DFT results

SiH3 on NH-terminated TiN(111), with 1 ML NH in the next-layer N sites, molecular adsorption, coverage 1.08 nm⁻² by r²SCAN+rVV10 (remark: an idealized termination) => adsorbate charge state from Bader charge analysis (net charge, electron gain negative) 0.77 e, adsorption-induced work function change 0.35 eV, adsorbate magnetic moment, Hirshfeld spin analysis, magnitude 0.00 μ_B
Pt(CH3C(O)CHC(CH2)O) adsorbed on Si-terminated PtSi(011) (axes b < a < c) by rev-vdW-DF2 => sum of net atomic Bader charges over the adsorbate -2.00 e, Δφ on adsorption at 1.58 nm² per adsorbate -0.47 eV, wavenumber of the stiffest harmonic adsorbate mode 3089 1/cm
Mo((CH3)3CN)(N(CH3)2)2 adsorbed on Mo/N-terminated β-Mo2N(001) by rev-vdW-DF2 => sum of net atomic Bader charges over the adsorbate -0.75 e, Δφ on adsorption at 1.62 nm² per adsorbate -1.00 eV, wavenumber of the stiffest harmonic adsorbate mode 3014 1/cm
SF6 on the clean rutile TiO2(110) surface, molecular adsorption, coverage 0.87 nm⁻² by r²SCAN+rVV10 => adsorbate charge state from Bader charge analysis (net charge, electron gain negative) -0.01 e, adsorption-induced vacuum level shift -0.41 eV
Ru(10-11) with adsorbed CCC by rev-vdW-DF2 => sum of net atomic Bader charges over the adsorbate -1.18 e, Δφ on adsorption at 0.93 nm² per adsorbate 0.06 eV, wavenumber of the stiffest harmonic adsorbate mode 1274 1/cm
atomic Cl adsorbed on amorphous SiO2 with 4.1 F per nm², coverage 0.69 per nm² by r²SCAN+rVV10 (remark: one small patch, and a learned potential made the glass; the surface is metastable, as it has a lower form) => adsorbate charge state from Bader charge analysis (net charge, electron gain negative) -0.07 e, adsorption-induced vacuum level shift 0.01 eV, adsorbate magnetic moment, Hirshfeld spin analysis, magnitude 0.86 μ_B
Rh(CH2CHCH2)2 adsorbed on Rh(111) precovered with 5.7 CO per nm², 1.57 nm² cell by rev-vdW-DF2 => sum of net atomic Bader charges over the adsorbate 0.31 e, work function change upon adsorption, ΔΦ -0.87 eV, wavenumber of the stiffest harmonic adsorbate mode 3106 1/cm
benzotriazole adsorbed on bare Ge(100), with buckled dimers (p(2×2)), coverage 0.78 per nm², intact by r²SCAN+rVV10 => adsorbate charge state from Bader charge analysis (net charge, electron gain negative) 0.02 e, adsorption-induced vacuum level shift -1.27 eV
TiCl2 adsorbed on Al-terminated γ-TiAl(110) by rev-vdW-DF2 => sum of net atomic Bader charges over the adsorbate -0.50 e, Δφ on adsorption at 1.37 nm² per adsorbate 0.16 eV, wavenumber of the stiffest harmonic adsorbate mode 364 1/cm
CH3C adsorbed on Si-terminated NiSi2(111) by rev-vdW-DF2 => sum of net atomic Bader charges over the adsorbate -1.37 e, Δφ on adsorption at 1.15 nm² per adsorbate -0.15 eV, wavenumber of the stiffest harmonic adsorbate mode 2971 1/cm
SiH2(NHtBu)2 adsorbed on bare NiSi(010), in the setting Pnma, whose b is the shortest axis, molecular adsorption, coverage 0.44 nm⁻² by r²SCAN+rVV10 (remark: the thin slab distorts; the surface is metastable, as it has a lower form) => adsorbate charge state from Bader charge analysis (net charge, electron gain negative) -0.14 e, adsorption-induced work function change -0.87 eV
CH3 on Mo(110) precovered with 1.7 ethylbenzene molecules per nm², 1.75 nm² cell, PhEt: ethylbenzene by rev-vdW-DF2 (remark: the search may have missed a lower arrangement of the layer) => sum of net atomic Bader charges over the adsorbate -0.55 e, work function change upon adsorption, ΔΦ -0.05 eV, wavenumber of the stiffest harmonic adsorbate mode 2849 1/cm
O3 on MeCp-covered Ir(111) (MeCp coverage 1.2 nm⁻²), slab cell with a surface area of 1.61 nm² by rev-vdW-DF2 (remark: an adsorbed state may be short-lived; it may split as it lands) => sum of net atomic Bader charges over the adsorbate -0.92 e, work function change upon adsorption, ΔΦ 0.14 eV, wavenumber of the stiffest harmonic adsorbate mode 730 1/cm
acetic acid adsorbed on bare α-Al2O3(0001), coverage 0.73 per nm², intact by r²SCAN+rVV10 (remark: at best metastable, as a reacted form is lower in r2SCAN+rVV10) => adsorbate charge state from Bader charge analysis (net charge, electron gain negative) 0.01 e, adsorption-induced vacuum level shift -0.76 eV
AlMe2Cl adsorbed on GaAs(100)-(2×2), ending in As-S pairs, molecular adsorption, coverage 0.78 nm⁻² by r²SCAN+rVV10 => adsorbate charge state from Bader charge analysis (net charge, electron gain negative) 0.00 e, adsorption-induced vacuum level shift 0.11 eV
B2H6 on the OH/H-terminated Si0.5Ge0.5(100) surface (OH on each dimer's Si, H on its Ge, on alternate sides of the row), molecular adsorption, coverage 0.82 nm⁻² by r²SCAN+rVV10 (remark: one random arrangement of the alloy) => adsorbate charge state from Bader charge analysis (net charge, electron gain negative) 0.00 e, adsorption-induced vacuum level shift 0.13 eV